## amorphous In-Ga-Zn oxide (In:Ga:Zn = 1:1:2), Zn atom (neighbours O at 1.93, 1.94, 1.94 and 2.33 Å; nearest metal Ga at 2.82 Å; 2.37 Å from the defect) at an O vacancy (charge +2; the missing O was bonded to 2 Ga and 1 Zn; nearest metals Ga at 2.1 Å, Zn at 2.4 Å, Zn at 3.1 Å, Ga at 3.2 Å and Zn at 3.5 Å)
HSE06 ΔSCF on r2SCAN geometries results
remark: not checked against measurements; a learned potential made the glass; without the cell's charged background, about 0.2 eV higher per unit of positive charge
Zn 2p core-level shift (CLS) from the mean Zn binding energy in the pristine film: 0.59 eV

## monoclinic hafnium dioxide, O–Zr complex (O_{i}–Zr_{Hf}), charge state +2, C1 symmetry
PBEsol at r2SCAN's lattice results
average O–O bond length over 2 bonds to the defect O: 1.490 Å

## SiN(C(CH3)(NCH(CH3)2))(CH(CH3)2) adsorbed on Ni-terminated δ-Ni2Si(100) (axes b < a < c)
optB88-vdW//rev-vdW-DF2 results
remark: the same calculation in rev-vdW-DF2 missed its lab check; the surface itself rearranges
formation energy with CH4(g), NH3(g), SiH4(g) and H2(g) as reference species: 4.05 eV

## a-InGaZnO (In:Ga:Zn = 1:3:2), O atom (bonded to 1 In and 2 Ga at 1.84 to 2.12 Å), melt-quench model no. 2, without defects
LAK on r2SCAN geometries results
remark: such values missed their lab check; a learned potential made the glass
nuclear quadrupole coupling constant C_Q of ¹⁷O: 5.23 MHz

## isolated neutral Li–Rh diatomic system, μ < 0 if Rh is δ−, lowest-energy electronic solution found
scalar-relativistic r2SCAN results
μ(R = 1.4 Å): -0.47 D
μ(R = 1.5 Å): -2.50 D
μ(R = 1.6 Å): -2.58 D
μ(R = 1.8 Å): -3.25 D
μ(R = 2 Å): -3.76 D

## solid In(acac)(Me)2, molecular crystal, space group P-1, 2 formula units per primitive cell
rev-vdW-DF2 results
remark: this method missed its lab check on differences between like compounds; melting and decomposition are ignored; this method overstates metal-organics' vapor pressures, on average over tenfold; this functional's sublimation energies depend on the pseudopotentials
log10 of the vapor pressure in Pa at 0 °C: -0.7
log10 of the vapor pressure in Pa at 25 °C: 0.8
log10 of the vapor pressure in Pa at 50 °C: 2.0
log10 of the vapor pressure in Pa at 100 °C: 3.9
sublimation temperature at 1 Torr vapor pressure: 326 K

## hydrogen-terminated Si(001)-2×1 surface, reaction SiHSiH3(g) + H* → SiH2(SiH3)* (insertion in a surface bond) at a surface Si atom, surface supercell of 2.36 nm²
RPBE//r2SCAN+rVV10 results
remark: not checked against measurements; a structure isn't fully relaxed
reaction energy with the separated reactants as the zero of energy, to the product: -2.34 eV

## B2 NiAl [Pm-3m], averaged over orientations, single crystal with fully diffuse surfaces
PBEsol + a Boltzmann size-effect model results
remark: not checked against measurements; its bulk resistivity comes from a calculation that missed its lab check
resistivity at 295 K for a film thickness of 5 nm: 12.9 μΩ cm
resistivity at 295 K for a film thickness of 10 nm: 9.43 μΩ cm
resistivity at 295 K for a film thickness of 20 nm: 7.48 μΩ cm
resistivity at 295 K for a film thickness of 50 nm: 6.18 μΩ cm

## MoOF2(a) → MoOF(a) + F(a) on the Mo(111) facet
rev-vdW-DF2 results
d(Mo–F) at the transition state for the bond being cleaved: 3.15 Å
ν‡ (magnitude of the imaginary frequency, fixed slab): 38 cm^-1
net charge on the adsorbate at the saddle point (Bader partitioning): -1.70 e
change in forward activation energy on including zero-point energy: -0.02 eV

## atomic Si adsorbed on Ni/Si-terminated NiSi(010) (axes b < a < c)
rev-vdW-DF2 results
d(Si_ads–Ni_surf), shortest: 2.26 Å
shortest Si-Si bond length at the adsorbate/surface interface: 2.34 Å

## gas-phase reaction MoOF → MoO + F
a collision-limit estimate on ωB97M(2)//PBE0-D3(BJ) with Lindemann falloff results
remark: not checked against measurements
log10 of the upper-bound first-order rate constant (s⁻¹) at 300 °C under 100 Pa of N2: -43.6

## unsupported 6-cation-layer (100) slab cleaved from ferroelectric o-ZrO2 (Pca21), top and bottom surfaces each with 2 adsorbed HCl per 26 Å² cell, polar direction c
HSE06 on r2SCAN+rVV10 geometries results
remark: not checked against measurements; sensitive to the arrangement of H; the k-mesh can miss a band edge
ionization energy averaged over both surfaces: 8.61 eV
χ (mean of both faces): 4.06 eV
calculated E_gap (counting any surface states): 4.5 eV

## amorphous Si3N4 with 4.3 NH2 and 4.3 NH per nm², reaction N-H* + MoCl5 → N-MoCl4* + HCl at a full inhibitor layer of acetic acid (bound by AcOH + NH2* → C2H3O2* + NH3; 4.3 per nm²), 1.16 nm² cell
optB88-vdW//r2SCAN+rVV10 results
remark: not checked against measurements; a higher saddle may lie on the way; from a constrained structure, not a true saddle; its edge-sharing tetrahedra may be unusually reactive; one patch of a glass that a learned potential made; the slab has a lower form
transition-state energy referenced to the reactants at infinite separation: -0.45 eV
barrier height measured from the adsorbed state: 0.45 eV
increase in TS energy caused by the inhibitor, relative to the uninhibited surface, each at its best site: 0.57 eV

## gas-phase dissociative ionization e⁻ + SiMe3(NMe2) → SiMe2(NMe2) + CH3⁺ + 2 e⁻
CCSD(T)//ωB97X-D3(BJ) results
remark: not checked against measurements
thermodynamic energy threshold E_thr at 0 K: 13.66 eV

## a-InGaZnO4 obtained at a quenching rate of 3 K ps⁻¹, O atom (neighbours Zn at 1.97 Å (which has 4 O), In at 2.17 Å (6 O), Zn at 2.22 Å (5 O), In at 2.26 Å (6 O); 2.48 Å from the defect) with the most spin in its sphere at interstitial H (charge 0; as H on metal; nearest metals Zn at 1.7 Å, Zn at 1.8 Å, Ga at 2.9 Å, Zn at 3.4 Å and Zn at 3.5 Å)
DFT (r2SCAN) results
remark: a learned potential made the glass; this form is never the stable one in HSE06
isotropic hyperfine interaction constant of the ¹⁷O nucleus: -35.0 MHz
smallest-magnitude principal value of the ¹⁷O hyperfine tensor: -1.0 MHz
¹⁷O hyperfine coupling A_yy (intermediate-magnitude principal value): -1.0 MHz
oxygen-17 principal hyperfine parameter A of largest magnitude: -104 MHz

## hydroxylated (101) face of α-cristobalite SiO2 with 4.9 OH nm⁻² present as single silanols, band of the C-C stretch of CH bonded to two C (mixed with the bend of CH bonded to two C; skeletal bend at Si bonded to C and three O; the 3rd highest in wavenumber of 4 such; one mode per cell) at the reacting site after the step O-H* + SiPh(OMe)3 → O-SiPh(OMe)2* + MeOH, simulation cell of 1.6 nm²
rev-vdW-DF2 results
remark: not checked against measurements; the product may have lower forms
infrared intensity per cell for polarization perpendicular to the surface: 1.1 km/mol

## amorphous solid Al2Lu, melt-quench model, fixed atomic positions
PBEsol + Kubo-Greenwood results
remark: the same calculation in r2SCAN missed its lab check on glasses; a learned potential made the glass
zero-temperature resistivity: 132 μΩ cm

## reactant complex of the gas-phase abstraction Pt(CH3)2(cod) + Cl → Pt(cyclo[CH2CH2CHCHCH2CHCHCH])(CH3)2 + HCl, doublet; cod: 1,5-cyclooctadiene
r2SCAN-D4//ωB97X-D3(BJ) results
remark: not checked against measurements
298 K enthalpy referenced to the isolated reactants: -153.0 kJ mol⁻¹

## initially clean Ge(100)-p(2×2) with buckled dimers after adsorption of 18.8 O atoms per nm², cell area 1.28 nm²
r2SCAN+rVV10 results
remark: a rebuilt layer, which a real surface needn't reach; this method missed its lab check on level shifts
slab VBM vs. vacuum: -6.09 eV
LUMO energy of the slab with respect to the vacuum level: -4.64 eV

## bixbyite indium sesquioxide [#206], O–Si complex (O_{i}–Si_{In}), charge +2, spin 1/2, on the In site with 6 O at a mean 2.19 Å, about C1 symmetry, nucleus: Si with 6 O at 1.73 to 1.92 Å, part of the defect, 1.87 Å from the atom with the most spin
r2SCAN on HSE06 geometries results
remark: the isotropic part lacks core polarization
isotropic part of the ²⁹Si hyperfine tensor: 15.8 MHz
b(²⁹Si) (A∥ = a + 2b): -0.21 MHz

## La11Ni4In9 [Cmmm], r2SCAN structure, axes c < a < b
r2SCAN+SOC results
ballistic conductance per unit area across the (001) plane: 0.343 ×10¹⁵ S/m²
ballistic conductance per unit area across the (100) plane: 0.129 ×10¹⁵ S/m²
ballistic conductance per unit area across the (010) plane: 0.147 ×10¹⁵ S/m²
ballistic conductance per unit area across the (110) plane: 0.140 ×10¹⁵ S/m²
ballistic conductance per unit area across the (101) plane: 0.335 ×10¹⁵ S/m²
ballistic conductance per unit area across the (011) plane: 0.340 ×10¹⁵ S/m²

## hydroxylated (0001) surface of α-Al2O3 with a bridging OH density of 15.3 nm⁻², surface O atom (bonded to 2 Al, and to Mg of the adsorbate; level with the adsorbate-free surface's top heavy atom) beside the adsorbed product of the step O-H* + MgCp2 → O-Mg(C5H5)* + CpH, surface concentration Γ = 0.73 nm⁻²
HSE06 ΔSCF on r2SCAN+rVV10 geometries results
remark: its lab check passed, but had no case like this; the product may have lower forms
O 1s BE (vs. E_vac of the adsorbate-free surface, one-point calibration to experiment): 532.94 eV
binding energy offset of the oxygen 1s photoemission peak from the substrate's own peak: -1.21 eV

## gas-phase dissociative ionization e⁻ + ZnH(SMe) → Zn(SMe) + H⁺ + 2 e⁻
PBE0-D3(BJ)//ωB97X-D3(BJ) results
remark: not checked against measurements
thermodynamic energy threshold E_thr at 0 K: 16.79 eV

## a-InGaZnO (In:Ga:Zn = 2:1:1), O atom (bonded to 3 In; 3.93 Å from the defect) at an O vacancy holding two H (charge +2; as one H on metal and a hydroxyl; the missing O was bonded to 4 In; nearest metals In at 2.0 Å, In at 2.3 Å, In at 2.4 Å, In at 2.7 Å and In at 3.6 Å)
HSE06 on r2SCAN geometries results
remark: such values missed their lab check; a learned potential made the glass
nuclear quadrupole coupling constant C_Q of ¹⁷O: -5.45 MHz

## a-InGaZnO (In:Ga:Zn = 5:1:3), H atom (neighbours Ga at 1.73 Å (which has 4 O), In at 2.24 Å (5 O), In at 2.34 Å (5 O); nearest O at 2.59 and 2.67 Å) at an O vacancy holding two H (charge +2; as one H on metal and a hydroxyl; the missing O was bonded to 3 In and 1 Ga; nearest metals Ga at 1.8 Å, In at 2.3 Å, In at 2.3 Å, In at 2.3 Å and In at 3.5 Å)
LAK on r2SCAN geometries results
remark: such values missed their lab check, which had only other elements; a learned potential made the glass
electric quadrupole coupling constant C_Q of the ²H nucleus: 0.048 MHz
asymmetry parameter η of the electric field gradient tensor: 0.20

## Al/Nb-codoped ZrO2 in the antipolar Pbca phase, 12.5 cation% Al and 12.5 cation% Nb, fully relaxed, single Zr24Al4Nb4O64 SQS
HSE06 on r2SCAN+rVV10 geometries results
remark: not checked against measurements
calculated E_gap (counting any defect levels): 4.4 eV

## gaseous Sn(NMe2), name: (dimethylamido)tin
PBE0-D3(BJ)//ωB97X-D3(BJ) results
remark: not checked against measurements
vertical ionization potential: 6.36 eV
adiabatic ionization energy: 6.35 eV
vertical EA: 0.53 eV
adiabatic electron affinity: 0.71 eV
vertical detachment energy (VDE) of the anion: 0.89 eV

## h-BN [P63/mmc], Co on B's site, with the pure elements as reservoirs
rev-vdW-DF2 with HSE06 band edges results
remark: not converged with the cell's size; not checked against measurements
E_form (E_F at midgap): 6.76 eV
q minimizing the formation energy E_f(q) at E_F = E_g/2 above the VBM: 0.00 e

## the reaction SiCl2OC(CH3)(CHC(CH3)(O))* → acac* + SiCl2* on Si-terminated NiSi2(111), acac: acetylacetonate
rev-vdW-DF2 results
remark: this method missed its lab check
barrier height from the adsorbed reactant to the transition state: 1.54 eV

## gas-phase DEA channel GeH(OH)2 + e⁻ → GeH(OH)⁻ + OH
PBE0-D3(BJ)//ωB97X-D3(BJ) results
remark: not checked against measurements
thermodynamic energy threshold E_thr at 0 K: 2.12 eV

## HCHO adsorbed on the Co/Si-terminated CoSi(100) surface
r2SCAN+rVV10//rev-vdW-DF2 results
remark: the same calculation in rev-vdW-DF2 missed its lab check on binding energies; the slab's lower magnetic state isn't used
ΔG_ads (harmonic approximation, 200 °C, 10 Pa): -0.43 eV
ΔG_ads (harmonic approximation, 300 °C, 10 Pa): -0.17 eV
ΔG_ads (harmonic approximation, 400 °C, 10 Pa): 0.08 eV

## 1L-WSSe on 1L-WSe2 (AbA/BaB, Se-W-S bottom to top), site order bottom to top, uppercase = anion, coherently strained layers
rev-vdW-DF2 results
remark: not checked against measurements
calculated E_gap: 1.3 eV